Simulation summary

According to r2SCAN+SOC, monoclinic ThRb3Cl7 (Cm) has a valence spin splitting of 0.00 meV, a conduction spin splitting of 14 meV and a conduction spin splitting coefficient α of 0.05 eV Å.
At the DFT (r2SCAN) level, CeThS4 (P4/mmm) shows a mean electron mass of 11.00 m_e.